Calculated properties

[r²SCAN ΔSCF on r²SCAN+rVV10 geometries] amorphous SiO2 bearing 4.1 OH groups per square nanometer, C atom (in a molecule with no bond to the surface; bonded to 3 H and Si; one of 3 alike) of intact adsorbed SiMe3Cl, 0.69 nm⁻² coverage (remark: not checked against measurements; one small patch, and a learned potential made the glass; the surface is metastable, as it has a lower form): C 1s binding energy minus that of C bonded to 3 H and one Si in Si(CH3)3Cl gas = -0.66 eV, initial-state part of the C 1s shift (relative to C bonded to 3 H and Si in gaseous SiMe3Cl) = 0.25 eV, final-state (screening) part of the C 1s shift (relative to C bonded to 3 H and Si in gaseous SiMe3Cl) = -0.91 eV